According to CCSD(T)//PBE0-D3(BJ), the gas-phase reaction SiF3(OtBu) → SiF2(OtBu) + F has a bond dissociation energy at 298 K (as an enthalpy) of 689.5 kJ/mol.